* MnCo3 (space group Cmcm): r²SCAN calculated band gap 0.0 eV
* OsIr3Al4 (space group Im-3m, no. 229): PBEsol calculated band gap 0.0 eV